Computed values

Calculations on Pt3Ni5 (space group P4/mmm) with GGA-PBEsol yield an average DOS within approximately ±0.2 eV of the Fermi level of 1.566 states/eV per atom, a spin polarisation in the vicinity of the Fermi level of -60.55 %, a largest atomic spin magnetic moment of 0.691 μB and an orbital moment of the most magnetic element of 0.039 μB.